DFT results

r²SCAN+rVV10 gives Cs3CeEr3Se8 (R-3m) an in-plane (ab) hole effective mass of 0.74 mₑ and a hole effective mass along the c axis of 12 mₑ.
r²SCAN+rVV10 gives K2(NH3)H2 (Cm) an effective hole mass along a direction tilted 16° from the normal to the a–b plane of 1.2 mₑ, a mh* (∥ b) of 2.0 mₑ and a mh* (16° from a) of 4.0 mₑ.